Simulation summary

YScSb2 (P-3m1) was studied in LDA (remark: doubtful: it includes the strain energy of another functional's geometry), where its formation energy per atom equals -1.1 eV/atom.
A Cu-on-Ta substitution in double perovskite strontium aluminum tantalate (Fm-3m) (1 in 4) was studied in GGA-PBEsol, where its substitutional energy equals 11.9 eV.
Within r²SCAN, the neutral Ag self-interstitial in SrAgIn2Sn (I4mm) (25-atom cell) is found to have an electronic density of states near the Fermi level (within about 0.4 eV) of 0.248 states/eV per atom.
Within r2SCAN+rVV10, a neutral Ba vacancy in Ba2AuInO4 (P4/mmm) (32-atom cell, from the pure elements) is found to have an E_form of 7.9 eV.
The (100) surface of SrTcO3 (C2/m) (12.2 Å film) was studied in HSE, where its calculated minimum direct energy gap equals 1.669 eV.
Within r²SCAN, a Se-on-B substitution in Pt2B (P6_3/mmc) (1 in 8) is found to have an electronic density of states near the Fermi level (within about 0.4 eV) of 0.422 states/eV per atom.
Within HSE, a thin (11-20)-oriented layer of NbInS2 (about 8 Å thick) is found to have a calculated energy band gap of 0.0 eV.
Within HSE, the (110) surface of BNbO4 (F-43m) (13.4 Å film) is found to have an electron affinity χ of 4.4 eV.
Within rev-vdW-DF2, the (110) surface of W5As4 (I4/m) (13.6 Å film) (remark: doubtful: it includes the strain energy of another functional's geometry) is found to have a surface energy σ of 1.2 J m⁻².
Within MACE-MPA-0 (machine-learned potential), TaCo3Al2 (P4/mmm) is found to have a volume of 13 Å3/atom.
The (110) surface of RuWO5 (Amm2) (4.0 Å film) was studied in GGA-PBEsol (remark: doubtful: a missing or small moment may come from starting with too little spin, or none), where its electron affinity χ equals 6.8 eV.
Within BEEF-vdW, the (10-10) surface of Hf3Rh2PdAl3 (P-62m) (18.5 Å film) is found to have an electronic density of states near the Fermi level (within about 0.2 eV) of 0.661 states/eV per atom.
Within r²SCAN, neutral H in an interstitial position in Cd4FeOSe4 (I-4) (30-atom cell, from the pure elements) (remark: doubtful) is found to have an E_form of 0.6 eV.
Within HSE, the (010) surface of InGaTe3 (Cc) (6.4 Å film) is found to have an ionization potential (IP) of 5.8 eV.
An atomically thin sheet of 12H-cadmium diiodide (P-3m1) (3 layers) was studied in PET-MAD-S 1.6+D3(BJ) (machine-learned potential), where its cleavage energy Ecl equals 0.2 J m⁻².
The (10-10) surface of Ti3IrCo2 (P-3m1) (11.0 Å film) was studied in r²SCAN (remark: doubtful), where its surface energy σ equals 2.6 J m⁻².
Within r²SCAN, a neutral O vacancy (site 1 of 2) in beta-RbCO2 (32-atom cell) is found to have a calculated largest energy gap near the Fermi level of 2.204 eV and a calculated HOMO-LUMO gap of 1.139 eV.
Within r²SCAN, a Ga-on-Si substitution (next to 4 Hf and 4 Si) in hafnium disilicide (HfSi2) (C2/c) (1 in 20) is found to have a cell parameter a of 3.665 Å, a lattice parameter b of 14.62 Å, a cell length c of 3.640 Å, a mean dopant–neighbour distance over the 8 closest atoms of 2.713 Å and a lattice volume change on a per-atom basis of 0.360 %.
The (100) surface of Sc2InN3 (P4/nmm) (8.0 Å film) was studied in HSE, where its calculated minimum direct energy gap equals 0.390 eV.
Within r²SCAN, the (001) surface of CdO (Fm-3m) (11.8 Å film) is found to have a mean nearest-neighbour (NN) spacing of 2.357 Å, a vertical distance between the film's topmost and bottommost nuclei of 9.467 Å and a shortest nearest-neighbor distance of 2.350 Å.
A Bi-on-Ta substitution (next to 4 S and 2 Se) in Ta3MoS6Se2 (Imm2) (1 in 6) was studied in PET-OMat-S (machine-learned potential) (remark: doubtful: it includes the strain energy of another functional's geometry), where its substitutional energy equals 5.1 eV.
Within HSE12s, Ge substituting for Si (9-fold site) in LaPd6Si4 (P-6m2) (1 in 12) is found to have an electronic density of states near the Fermi level (within about 0.4 eV) of 0.375 states/eV per atom.
A B-on-Zn substitution in Ba2CuZnO4 (P4/mmm) (1 in 4) was studied in MACE-MPA-0 (machine-learned potential), where its substitutional energy equals -2.8 eV.
The (010) surface of ScTiIr (Pnma) (8.6 Å film) was studied in GGA-PBEsol, where its work function φ equals 4.0 eV.
Within HSEsol, the (100) surface of Zr2Ni2Sn (P4_2/mnm) (14.0 Å film) is found to have an electronic density of states near the Fermi level (within about 0.2 eV) of 0.484 states/eV per atom.
The (110) surface of half-Heusler HfRhAs (F-43m) (10.6 Å film) was studied in HSE, where its calculated energy band gap equals 0.2 eV.
The (100) surface of Ti2Ni2Al (P4/mbm) (10.1 Å film) was studied in HSEsol (remark: doubtful: it includes the strain energy of another functional's geometry), where its surface energy σ equals 2.7 J m⁻².
Within DD-RSH-CAM, a Cl-on-O substitution (site 2 of 3) in monoclinic double perovskite Sr2ScNbO6 (1 in 24) (remark: doubtful) is found to have a M_tot per cell of 0.250 μ_B and a maximum atom-resolved spin moment of 0.067 μ_B.
Nb2CrMn3Ru6 (C2/m) was studied in LDA, where its electronic density of states near the Fermi level (within about 0.4 eV) equals 0.977 states/eV per atom, its degree of spin polarisation around EF equals 35.75 % and its maximum atom-resolved spin moment equals 2.971 μ_B.
An atomically thin sheet of SrMg2I6 (C2/m) (1 layer) was studied in LDA, where its ionization potential (IP) equals 6.5 eV.
Within r²SCAN, a neutral In interstitial in Ir4InSe8 (I-4m2) (26-atom cell) is found to have a largest displacement of a host atom of 0.121 Å.
Within r²SCAN, a sheet of ZrSn2S5Se (Cm) (2 layers) is found to have an ionization potential (IP) of 6.4 eV.